- Mn3C2 (R-3c): r²SCAN density 6.57 g/cm³, energy above competing phases 61 meV/atom, cohesive energy 4.99 eV/atom, states at Fermi level 0.24 per eV per atom
- Ca₃Hf₂O₇ (Cmcm): HSE06 computed band gap 5.4 eV